DFT results

crystal  theory  remark  result
amorphous SiO$_2$–P$_2$O$_5$–ZrO$_2$ (76.8 mol% SiO$_2$, 8.1 mol% P$_2$O$_5$, 15.1 mol% ZrO$_2$)  r²SCAN+rVV10  a learned potential made the glass; this method failed its lab check; its conductivities tend to be low  vibrational thermal conductivity at 600 K in the Allen–Feldman model 0.964 W m-1 K-1
W$_{51}$Hf$_{39}$Ni$_{10}$ glass  DFT-r2SCAN  a learned potential made the glass; some cells are partly ordered; this method failed its lab check  thermal conductivity (electron + phonon) at 600 K 9.73 W m-1 K-1
amorphous Te$_{77}$As$_{13}$Sb$_{10}$  r²SCAN with HSE06's shift  a learned potential made the glass  refractive index at 1550 nm 4.963
amorphous Se$_{58}$Ga$_{24}$Sb$_{18}$  r²SCAN+rVV10  a learned potential made the glass  ion-clamped dielectric constant 8.51; static relative permittivity 18.8